According to r2SCAN+rVV10, Sn₂TiO₄ in P4₂/mbc has an electron self-trapping energy of 0.29 eV and an energy of the self-trapped electron level below the conduction band edge of 0.92 eV.

At the r2SCAN+rVV10 level, the (101) surface of BeSiP2 in I-42d shows a surface formation energy of 1.44 J m⁻².

At the r2SCAN+U, scaled to measurement level, tetragonal spinel Zn₂GeO₄ shows a r²SCAN+U emission energy Eem of Mn²⁺ of 2.39 eV.

At the the study of adsorption in HSE06 (starting from r2SCAN's structures) level, the (001) face of α-IrLi₂O₃ (slab: large) shows an E_ads of CO (HSE06) of -0.86 eV.

According to r2SCAN, LaPr3Ga4O12 in Pm (remark: 4f moments left out) has a net magnetic moment μ of 0.00 μB per atom.

At the HSE06 level, Al₅InZn₃Se₁₂ in C2 shows a theoretical Eg^dir of 2.53 eV and a theoretical band gap in the presence of spin-orbit coupling of 2.45 eV.

At the r2SCAN level, the (101̄0) face of Mn₆Sr₅KO₁₈ in P6₃/mcm shows a surface formation energy of 0.94 J m⁻².

According to r2SCAN+rVV10, Cs2PdAu2 in Cmce has a formation energy from the elements of -0.27 eV/atom.

According to r2SCAN, the (211) face of B2 CoZr has an E_vac − EF of 3.61 eV.

At the HSE06 level, Li₁₂Mo₅O₂₄As in P1 shows a theoretical Eg^dir of 1.80 eV.

According to r2SCANh, Be₇Cd₃₁Tl₂S₄₀ in P1 has a net magnetic moment μ of 0.00 μB per atom.

Measurements on BaO (NaCl type, Fm-3m) find a smallest direct gap of 3.98 eV (single crystal, 2 K, direct gap at X point). According to HSE06, BaO in P6₃/mmc has a theoretical Eg^dir of 3.74 eV.

At the r2SCAN+rVV10 level, the (310) surface of La4Ge3 in I-43d shows a surface formation energy of 1.19 J m⁻².

According to r2SCAN, Ni₅Co₆Lu₅ in Imm2 has an incompressibility of 131 GPa.

According to r2SCAN, the (114) face of Ru₂Ca₉O₉ in I4/mmm has a surface formation energy of 0.93 J m⁻².

According to r2SCAN, PbAl₇Au₂₄La₁₆ in Fmm2 has a formation energy from the elements of -0.86 eV/atom.

At the r2SCAN level, Zr₆C₃Bi₂H₄ in R3̄m shows a formation energy from the elements of -0.82 eV/atom.

According to r2SCAN, the (311) surface of Ti2TcFe in P4/mmm has a surface formation energy of 2.71 J m⁻².

According to PBEsol, RuO₄ in I4̄3m has a net magnetic moment μ of 0.00 μB per atom.

Measurements on RbF (NaCl structure, Fm-3m) find an electronic permittivity of 1.93 (290 K). According to r2SCAN, RbF in P63/mmc has a r2SCAN-calculated ε_inf of 2.04.

At the r2SCAN level, CaY2O4 in Pnma (elements: metals) shows a minimum swap energy ΔE_swap over pairs of unlike atoms of 0.39 eV.

According to PBEsol, the (213̄0) face of AgNi₂Mg₃La₃ in P6̄2m (ISPIN = 1) has a surface formation energy of 0.95 J m⁻².

According to HSE06, MgZnO2 in Pna21 has a formation energy from the elements of -2.13 eV/atom.

At the r2SCAN+rVV10 level, the (100) face of ordered GaAs₀.₇₅P₀.₂₅ in P4̄3m shows a surface formation energy of 1.24 J m⁻².